Computed values

- MnSn4 [Fmmm], neutral Mn interstitial, 30-atom cell, Mn-rich: r²SCAN (remark: doubtful: it includes the strain energy of another functional's geometry) defect formation enthalpy ΔHf 0.1 eV
- SrCoRuGe2 (strontium cobalt ruthenium germanide) [I-4m2, no. 119], neutral Co vacancy defect, 25-atom supercell, referenced to the pure elements: r²SCAN+rVV10 defect formation enthalpy ΔHf 1.2 eV
- CdZn5SSe5 [Cm, no. 8], neutral Zn self-interstitial, 36-atom supercell, referenced to the pure elements: r²SCAN defect formation enthalpy ΔHf 2.6 eV
- K2NbCl6 (potassium niobium chloride) [P-3m1, no. 164], neutral interstitial H, 27-atom supercell, referenced to the pure elements: rVV10 defect formation enthalpy ΔHf 0.5 eV